* orthorhombic TiBiCuS4 [Imma, #74]: r²SCAN E_form -0.85 eV/atom
* trigonal GaSrAs [P3m1, #156]: PET-OMat-S+D3(BJ) (machine-learned potential) E_form -0.73 eV/atom
* monoclinic In2Ge2ScGaTe6 [C2, #5]: LDA E_form -0.38 eV/atom
* monoclinic ordered Y3Zn2Al0.5Ga0.5 [C2/m, #12]: HSE06 E_form -0.48 eV/atom
* tetragonal IrAsO4 [I4_1md, #109]: WC (remark: doubtful: it includes the strain energy of another functional's geometry) E_form -0.92 eV/atom
* tetragonal Cd2Pt2La [I4/mmm, #139]: MACE-MPA-0 (machine-learned potential) E_form -0.72 eV/atom
* SrSn2Bi [P4/mmm]: PBEsol E_form -0.47 eV/atom
* monoclinic ordered In0.25Ga0.5Al0.25Sb [C2/m, #12]: vdW-DF-C09 E_form 0.03 eV/atom
* orthorhombic RuLaC2 [Amm2, #38]: BEEF-vdW (remark: doubtful: it includes the strain energy of another functional's geometry) E_form -0.22 eV/atom
* LuGa3Al2P6 [P3m1]: r²SCAN E_form -0.66 eV/atom
* tetragonal Ga2CuAuSe4 [I-4, #82]: r²SCAN E_form -0.47 eV/atom
* tetragonal BiInPt2Ti2 [I-42d, #122]: HSE06 E_form -0.78 eV/atom